First-principles data

BF3 at the clean hexagonal La2O3(0001) surface (coverage 0.83 per nm², intact) was studied in r2SCAN+rVV10, where its minimum F-La distance between adsorbate F and surface La equals 2.66 angstrom, its minimum B-O distance between adsorbate B and surface O equals 1.43 angstrom and its largest Δr(B–F) upon adsorption equals 0.109 angstrom.